Computed values

- IrRuRh3Pt2 in Cm: DFT-r2SCAN average volume per atom 14 Å3/atom
- CaPtGa₂ in Cmcm, No. 63: DFT-PBEsol incompressibility 73 GPa